Computed values

r²SCAN predicts that an O atom (bonded to 1 Ga and 3 Zn; 2.57 Å from the defect) at an O vacancy (charge 0; the missing O was bonded to 1 In, 1 Ga and 2 Zn; nearest metals Zn at 1.6 Å, Zn at 1.7 Å, In at 2.2 Å, Ga at 2.4 Å and Zn at 2.8 Å) in amorphous In-Ga-Zn oxide (In:Ga:Zn = 1:3:6) (remark: not checked against measurements; a learned potential made the glass; with the core hole its sign may differ) has an O 1s BE shift (initial state only) vs. mean O BE of the defect-free film of 0.32 eV and an O 1s BE shift (initial state only, same atom, defective minus pristine) of 0.43 eV. r²SCAN predicts that an O atom (bonded to 3 Ga; 2.96 Å from the defect) at an O vacancy (charge +2; the missing O was bonded to 3 Ga and 1 Zn; nearest metals Ga at 1.9 Å, Ga at 2.3 Å, Zn at 2.5 Å, Ga at 2.8 Å and Ga at 3.0 Å) in amorphous gallium-zinc oxide (5:1 Ga:Zn) (remark: not checked against measurements; a learned potential made the glass; includes a lasting rearrangement of the glass; without the cell's charged background, about 0.2 eV higher per unit of positive charge; with the core hole its sign may differ) has an O 1s BE shift (initial state only) vs. mean O BE of the defect-free film of 0.65 eV and an O 1s BE shift (initial state only, same atom, defective minus pristine) of 0.18 eV. r²SCAN gives an O atom (bonded to 2 In and 2 Zn; to 2 In and 1 Zn without the defect; 3.11 Å from the defect) at an O vacancy holding one H (charge +1; as H on metal; the missing O was bonded to 2 In and 2 Zn; nearest metals In at 1.9 Å, Zn at 2.0 Å, Zn at 2.4 Å, In at 2.6 Å and Ga at 3.5 Å) in amorphous oxide with a metal composition of In:Ga:Zn = 5:1:3 (remark: not checked against measurements; a learned potential made the glass; without the cell's charged background, about 0.2 eV higher per unit of positive charge; with the core hole its sign may differ) an O 1s BE shift (initial state only) vs. mean O BE of the defect-free film of 0.34 eV and an O 1s BE shift (initial state only, same atom, defective minus pristine) of 0.45 eV. r²SCAN predicts that an O vacancy holding one H (charge -1; with two electrons trapped on metals) in amorphous indium-gallium oxide (3:1 In:Ga) (remark: not checked against measurements; a learned potential made the glass; without the cell's charged background, about 0.2 eV higher per unit of positive charge; with the core hole its sign may differ; most sites may ionize in a larger cell; some sites aren't minima in HSE06; some sites include a lasting rearrangement of the glass; most sites are probably less stable than at charge +1) has an initial-state O 1s BE shift (avg. over O within 4 Å of the defect vs. same atoms without it, avg. of 18 sites) of -0.06 eV, an initial-state O 1s core-electron binding energy shift (ΔCEBE) from the same atoms in the defect-free host, averaged over O within 4 Å of the defect, minimum of 18 sites sampled of -0.28 eV and an initial-state O 1s core-level shift (CLS) in binding energy, averaged over O within a 4 Å radius of the defect versus the same atoms in the pristine host, highest among 18 defect sites of 0.26 eV. r²SCAN predicts that an O atom (bonded to 2 In and 1 Ga; 2.51 Å from the defect) at an O vacancy holding two H (charge +2; as one H on metal and a hydroxyl; the missing O was bonded to 1 In and 2 Ga; nearest metals Ga at 1.9 Å, In at 2.2 Å, Ga at 2.5 Å, Ga at 2.8 Å and Ga at 3.6 Å) in amorphous indium-gallium oxide (1:2 In:Ga) (remark: not checked against measurements; a learned potential made the glass; without the cell's charged background, about 0.2 eV higher per unit of positive charge; with the core hole its sign may differ) has an O 1s BE shift (initial state only) vs. mean O BE of the defect-free film of -0.18 eV and an O 1s BE shift (initial state only, same atom, defective minus pristine) of 0.10 eV. r²SCAN gives an O atom (bonded to 1 In, 1 Ga and 2 Zn; 2.86 Å from the defect) at an O vacancy (charge +2; the missing O was bonded to 3 Ga; nearest metals Ga at 1.6 Å, Ga at 2.1 Å, Ga at 2.7 Å, Ga at 2.7 Å and In at 3.2 Å) in a-InGaZnO4 model prepared by cooling at 3 K/ps (remark: not checked against measurements; a learned potential made the glass; includes a lasting rearrangement of the glass; without the cell's charged background, about 0.2 eV higher per unit of positive charge; with the core hole its sign may differ) an O 1s BE shift (initial state only) vs. mean O BE of the defect-free film of 0.07 eV and an O 1s BE shift (initial state only, same atom, defective minus pristine) of -0.10 eV. r²SCAN predicts that an O atom (bonded to 2 Ga and 1 Zn; 3.02 Å from the defect) at interstitial H (charge -1; as a hydroxyl; nearest metals Zn at 2.4 Å, Ga at 2.5 Å, Ga at 2.6 Å, Zn at 2.6 Å and Ga at 2.9 Å) in amorphous gallium-zinc oxide (1:1 Ga:Zn) (remark: not checked against measurements; a learned potential made the glass; metals trap two of the electrons; without the cell's charged background, about 0.2 eV higher per unit of positive charge; with the core hole its sign may differ) has an O 1s BE shift (initial state only) vs. mean O BE of the defect-free film of 0.09 eV and an O 1s BE shift (initial state only, same atom, defective minus pristine) of 0.01 eV. r²SCAN gives an O atom (bonded to 4 In; 3.38 Å from the defect) at an O vacancy with one H 2.0 Å away (charge -1; as H on metal; the missing O was bonded to 3 In; the metals nearest to the vacant site are In at 1.7 Å, In at 1.7 Å, In at 2.2 Å, Ga at 3.6 Å and Ga at 3.6 Å) in amorphous oxide with a metal composition of In:Ga:Zn = 3:1:2 (remark: not checked against measurements; a learned potential made the glass; metals trap two of the electrons, and in HSE06 such forms are almost never as stable as charge +1; without the cell's charged background, about 0.2 eV higher per unit of positive charge; with the core hole its sign may differ) an O 1s BE shift (initial state only) vs. mean O BE of the defect-free film of 0.29 eV and an O 1s BE shift (initial state only, same atom, defective minus pristine) of -0.05 eV. r²SCAN gives an O atom (bonded to 2 In and 2 Zn; 3.86 Å from the defect) at interstitial H (charge +1; as a hydroxyl; nearest metals Zn at 2.4 Å, Ga at 2.5 Å, In at 2.7 Å, In at 2.7 Å and In at 3.0 Å) in amorphous oxide with a metal composition of In:Ga:Zn = 5:1:6 (remark: not checked against measurements; a learned potential made the glass; includes a lasting rearrangement of the glass; without the cell's charged background, about 0.2 eV higher per unit of positive charge; with the core hole its sign may differ) an O 1s BE shift (initial state only) vs. mean O BE of the defect-free film of 0.41 eV and an O 1s BE shift (initial state only, same atom, defective minus pristine) of -0.06 eV. r²SCAN predicts that an O atom (bonded to 1 In, 1 Ga and 2 Zn; 3.05 Å from the defect) at interstitial H (charge -1; as H on metal; nearest metals Ga at 1.6 Å, In at 1.9 Å, Ga at 2.9 Å, In at 3.3 Å and Ga at 3.4 Å) in amorphous In-Ga-Zn oxide (In:Ga:Zn = 2:3:1) (remark: not checked against measurements; a learned potential made the glass; usually not the lowest form at this charge; includes a lasting rearrangement of the glass; without the cell's charged background, about 0.2 eV higher per unit of positive charge; with the core hole its sign may differ) has an O 1s BE shift (initial state only) vs. mean O BE of the defect-free film of 0.82 eV and an O 1s BE shift (initial state only, same atom, defective minus pristine) of 0.30 eV. r²SCAN predicts that an O atom (bonded to 2 In and 1 Ga; 2.52 Å from the defect) at an O vacancy with one H 3.9 Å away (charge -1; as H on metal; the missing O was bonded to 2 In and 1 Zn; the metals nearest to the vacant site are Ga at 1.1 Å, Zn at 1.8 Å, Zn at 2.0 Å, In at 3.3 Å and Zn at 3.4 Å) in amorphous In-Ga-Zn oxide (In:Ga:Zn = 3:1:1) (remark: not checked against measurements; a learned potential made the glass; it may ionize in a larger cell; metals trap two of the electrons, and in HSE06 such forms are almost never as stable as charge +1; without the cell's charged background, about 0.2 eV higher per unit of positive charge; with the core hole its sign may differ) has an O 1s BE shift (initial state only) vs. mean O BE of the defect-free film of -0.04 eV and an O 1s BE shift (initial state only, same atom, defective minus pristine) of -0.01 eV. r²SCAN predicts that an O atom (bonded to 3 Ga; 2.07 Å from the defect) at an O vacancy (charge +2; the missing O was bonded to 4 Ga; nearest metals Ga at 2.1 Å, Ga at 2.2 Å, Ga at 2.3 Å, Ga at 2.5 Å and Ga at 3.4 Å) in amorphous Ga2O3 (remark: not checked against measurements; a learned potential made the glass; without the cell's charged background, about 0.2 eV higher per unit of positive charge; with the core hole its sign may differ) has an O 1s BE shift (initial state only) vs. mean O BE of the defect-free film of 0.20 eV and an O 1s BE shift (initial state only, same atom, defective minus pristine) of 0.69 eV. r²SCAN gives an O atom (bonded to 3 In and 1 Ga; to 2 In and 1 Ga without the defect; 3.38 Å from the defect) at an O vacancy with one H 2.1 Å away (charge -1; as H on metal; the missing O was bonded to 3 In and 1 Zn; the metals nearest to the vacant site are Zn at 1.7 Å, In at 1.7 Å, In at 2.1 Å, In at 2.6 Å and Zn at 3.6 Å) in amorphous oxide with a metal composition of In:Ga:Zn = 2:1:2 (remark: not checked against measurements; a learned potential made the glass; it may ionize in a larger cell; metals trap two of the electrons, and in HSE06 such forms are almost never as stable as charge +1; without the cell's charged background, about 0.2 eV higher per unit of positive charge; with the core hole its sign may differ) an O 1s BE shift (initial state only) vs. mean O BE of the defect-free film of 0.34 eV and an O 1s BE shift (initial state only, same atom, defective minus pristine) of 0.07 eV. r²SCAN predicts that an O atom (bonded to 3 Ga; 2.61 Å from the defect) at interstitial H (charge -1; as H on metal; nearest metals Ga at 1.6 Å, In at 2.0 Å, In at 3.3 Å, Ga at 3.4 Å and Ga at 3.5 Å) in amorphous indium-gallium oxide (1:5 In:Ga) (remark: not checked against measurements; a learned potential made the glass; usually not the lowest form at this charge; without the cell's charged background, about 0.2 eV higher per unit of positive charge; with the core hole its sign may differ) has an O 1s BE shift (initial state only) vs. mean O BE of the defect-free film of -0.17 eV and an O 1s BE shift (initial state only, same atom, defective minus pristine) of -0.05 eV. r²SCAN gives an O atom (bonded to 1 In and 3 Zn; 3.00 Å from the defect) at an O vacancy (charge +2; the missing O was bonded to 4 Zn; nearest metals Zn at 2.0 Å, Zn at 2.4 Å, Zn at 2.8 Å, Zn at 2.8 Å and Zn at 3.1 Å) in amorphous In-Zn oxide (In:Zn = 1:2) (remark: not checked against measurements; a learned potential made the glass; includes a lasting rearrangement of the glass; without the cell's charged background, about 0.2 eV higher per unit of positive charge; with the core hole its sign may differ) an O 1s BE shift (initial state only) vs. mean O BE of the defect-free film of 0.34 eV and an O 1s BE shift (initial state only, same atom, defective minus pristine) of 0.09 eV. r²SCAN predicts that an O atom (bonded to 1 In, 2 Ga and 1 Zn; 2.45 Å from the defect) at interstitial H (charge -1; as H on metal; nearest metals Ga at 1.7 Å, In at 2.1 Å, In at 2.1 Å, In at 2.9 Å and Ga at 3.2 Å) in amorphous In-Ga-Zn oxide (In:Ga:Zn = 3:2:1) (remark: not checked against measurements; a learned potential made the glass; usually not the lowest form at this charge; without the cell's charged background, about 0.2 eV higher per unit of positive charge; with the core hole its sign may differ) has an O 1s BE shift (initial state only) vs. mean O BE of the defect-free film of 0.21 eV and an O 1s BE shift (initial state only, same atom, defective minus pristine) of -0.11 eV. r²SCAN predicts that an O atom (bonded to 3 In and 1 Zn; 2.93 Å from the defect) at an O vacancy (charge +2; the missing O was bonded to 2 In and 2 Zn; nearest metals Zn at 2.1 Å, In at 2.3 Å, Zn at 2.5 Å, In at 3.0 Å and In at 3.6 Å) in amorphous indium-zinc oxide (1:1 In:Zn) (remark: not checked against measurements; a learned potential made the glass; includes a lasting rearrangement of the glass; without the cell's charged background, about 0.2 eV higher per unit of positive charge; with the core hole its sign may differ) has an O 1s BE shift (initial state only) vs. mean O BE of the defect-free film of 0.18 eV and an O 1s BE shift (initial state only, same atom, defective minus pristine) of -0.06 eV. r²SCAN gives an O atom (neighbours Ga at 1.94 Å (which has 5 O), Ga at 1.98 Å (5 O), Zn at 1.99 Å (4 O), Zn at 2.48 Å (4 O); 2.53 Å from the defect) at an O vacancy (charge 0; the missing O was bonded to 1 In and 2 Zn; nearest metals Zn at 1.6 Å, In at 1.6 Å, Zn at 1.9 Å, Ga at 3.4 Å and Ga at 3.6 Å) in amorphous In-Ga-Zn oxide (In:Ga:Zn = 1:2:1) (remark: not checked against measurements; a learned potential made the glass; with the core hole its sign may differ) an O 1s BE shift (initial state only) vs. mean O BE of the defect-free film of -0.01 eV and an O 1s BE shift (initial state only, same atom, defective minus pristine) of 0.38 eV. r²SCAN gives an O atom (bonded to 1 Ga and 2 Zn; 3.38 Å from the defect) at an O vacancy (charge 0; the missing O was bonded to 3 Ga; nearest metals Ga at 1.4 Å, Ga at 1.7 Å, Ga at 2.4 Å, Zn at 3.4 Å and Zn at 3.7 Å) in amorphous gallium-zinc oxide (1:2 Ga:Zn) (remark: not checked against measurements; a learned potential made the glass; includes a lasting rearrangement of the glass; with the core hole its sign may differ) an O 1s BE shift (initial state only) vs. mean O BE of the defect-free film of -0.20 eV and an O 1s BE shift (initial state only, same atom, defective minus pristine) of -0.29 eV. r²SCAN gives an O atom (bonded to 2 In and 1 Ga; to 3 In and 1 Ga without the defect; 3.86 Å from the defect) at an O vacancy (charge 0; the missing O was bonded to 4 In; nearest metals In at 1.5 Å, In at 1.9 Å, In at 2.4 Å, In at 2.6 Å and In at 3.7 Å) in amorphous oxide with a metal composition of In:Ga:Zn = 10:1:1 (remark: not checked against measurements; a learned potential made the glass; includes a lasting rearrangement of the glass; with the core hole its sign may differ) an O 1s BE shift (initial state only) vs. mean O BE of the defect-free film of -0.37 eV and an O 1s BE shift (initial state only, same atom, defective minus pristine) of -0.31 eV. r²SCAN predicts that an O atom (bonded to 2 In and 1 Ga; to 3 In and 1 Ga without the defect; 3.45 Å from the defect) at an O vacancy with one H 2.3 Å away (charge -1; as H on metal; the missing O was bonded to 1 In and 2 Ga; the metals nearest to the vacant site are Ga at 1.7 Å, In at 1.7 Å, Ga at 2.2 Å, Zn at 3.2 Å and In at 3.2 Å) in amorphous In-Ga-Zn oxide (In:Ga:Zn = 2:1:1) (remark: not checked against measurements; a learned potential made the glass; it may ionize in a larger cell; metals trap two of the electrons, and in HSE06 such forms are almost never as stable as charge +1; without the cell's charged background, about 0.2 eV higher per unit of positive charge; with the core hole its sign may differ) has an O 1s BE shift (initial state only) vs. mean O BE of the defect-free film of -0.26 eV and an O 1s BE shift (initial state only, same atom, defective minus pristine) of -0.07 eV. r²SCAN predicts that an O atom (neighbours Ga at 1.84 Å (which has 4 O), Ga at 1.95 Å (5 O), Ga at 2.06 Å (5 O); 3.13 Å from the defect) at an O vacancy (charge 0; the missing O was bonded to 1 In, 1 Ga and 1 Zn; nearest metals Ga at 1.5 Å, In at 1.6 Å, Zn at 2.2 Å, Ga at 3.3 Å and Ga at 3.6 Å) in amorphous oxide with a metal composition of In:Ga:Zn = 1:4:1 (remark: not checked against measurements; a learned potential made the glass; with the core hole its sign may differ) has an O 1s BE shift (initial state only) vs. mean O BE of the defect-free film of 0.32 eV and an O 1s BE shift (initial state only, same atom, defective minus pristine) of 0.47 eV. r²SCAN predicts that an O atom (bonded to 3 Ga; 3.35 Å from the defect) at an O vacancy with one H 3.4 Å away (charge +1; as H on metal; the missing O was bonded to 2 Ga and 1 Zn; the metals nearest to the vacant site are Ga at 1.7 Å, Ga at 2.0 Å, Zn at 2.1 Å, Ga at 3.3 Å and Zn at 3.4 Å) in amorphous gallium-zinc oxide (2:1 Ga:Zn) (remark: not checked against measurements; a learned potential made the glass; without the cell's charged background, about 0.2 eV higher per unit of positive charge; with the core hole its sign may differ) has an O 1s BE shift (initial state only) vs. mean O BE of the defect-free film of 0.28 eV and an O 1s BE shift (initial state only, same atom, defective minus pristine) of -0.09 eV. r²SCAN predicts that an O atom (of a hydroxyl; neighbours Ga at 1.98 Å (which has 5 O), In at 2.11 Å (6 O), In at 2.22 Å (6 O); H at 1.004 and 2.26 Å; 1.0 Å from the defect) at two interstitial H from a split H2 (charge 0; as one H on metal and a hydroxyl; the metals nearest to either H are In at 1.7 Å, Ga at 2.5 Å, In at 2.7 Å, In at 2.8 Å and In at 3.0 Å) in amorphous In-Ga oxide (In:Ga = 2:1) (remark: not checked against measurements; a learned potential made the glass; with the core hole its sign may differ) has an O 1s BE shift (initial state only) vs. mean O BE of the defect-free film of 1.28 eV and an O 1s BE shift (initial state only, same atom, defective minus pristine) of 1.41 eV.